First-principles data

tetragonal Th3Ce2O9 in I-4m2 was studied in r2SCAN+U, where its ab-plane effective electron mass equals 1.1 m0 and its me*[001] equals 41 m0.

Within r²SCAN, monoclinic PtPd3Ba3 in C2/m is found to have a plasma frequency of 1.97 eV, a root mean square (RMS) electron velocity on the Fermi surface of 3.41 ×10⁵ m/s, a λ × ρ0 of 46.2 ×10⁻¹⁶ Ω m², a minimum unscreened plasma frequency of 1.62 eV, a largest principal value of ωp of 2.48 eV and a resistivity–mean free path product along the best axis of 30.7 ×10⁻¹⁶ Ω m².

monoclinic Pa2CuTl2S6 in C2/m was studied in r2SCAN+rVV10, where its magnetization M equals 0.09 μB per atom.

Within r²SCAN, tetragonal In6AgSr in P4/mmm is found to have an unscreened free-carrier plasma energy ħω_p of 4.87 eV, a minimum unscreened plasma energy over polarizations of 3.77 eV, a lowest volume plasmon energy Ep of 10.82 eV, a −Re(ε)/Im(ε) at a wavelength of 633 nm of 0.28, a solar absorptivity of the opaque material of 31 % and a visible light transmittance of a 10 nm film of 18 %.

Rb2PaNp2Se6 in C2/m was studied in r2SCAN+rVV10 shifted to the HSE06 gap, where its long-wavelength refractive index equals 2.29, its high-frequency dielectric constant equals 5.23, its refractive index at 589 nm equals 2.65, its long-wavelength Δn equals 0.370, its 589 nm birefringence equals 0.900 and its threshold energy for direct absorption of 1 per micrometer equals 2.00 eV.

triclinic AuAs2F12 in P-1 was studied in r2SCAN+rVV10 shifted to the HSE06 gap, where its threshold energy for direct absorption of 1 per micrometer equals 3.21 eV, its calculated excess of the optical onset over the energy gap equals 0.03 eV, its threshold energy for direct absorption of 10 per micrometer equals 5.78 eV, its coefficient of direct absorption for 589 nm light equals 0.00 per μm and its ideal solar conversion efficiency of a 0.5 micron thick PV cell without phonon-assisted absorption equals 0.5 %.

Within r²SCAN, tetragonal Pt4SrGe2 in P4_2/mnm is found to have an electronic density of states N(EF) with SO coupling of 0.39 per eV per atom.

Within r2SCAN+rVV10, CsPbRhCl6 in P312 is found to have a rhodium electric field gradient (Vzz) of 1.14 ×10²¹ V/m², a η of the EFG at Rh of 0.00, a chlorine electric field gradient (Vzz) of 17.2 ×10²¹ V/m², a η of the EFG at Cl of 0.47, an absolute value of eQV_zz/h at the chlorine nucleus of 33.9 MHz and a position of the highest-frequency peak in the chlorine NQR spectrum of 17.6 MHz.

SrNi2Ir in R3m was studied in r²SCAN, where its μ_Ir equals 0.29 Bohr magnetons.

Within r²SCAN, CuMnSn2Se5 in Cmc21 is found to have a worst-axis ρ0λ of 69.5 ×10⁻¹⁶ Ω m² and a transport spin polarization of 39 %.

MgNi4O8 in R-3m was studied in r2SCAN+U, where its spacing between the uppermost valence band and the next one of like spin equals 0.26 eV.

Within r²SCAN, orthorhombic ZnPt3Mg2 in Cmmm is found to have an E_f of -0.82 eV atom⁻¹.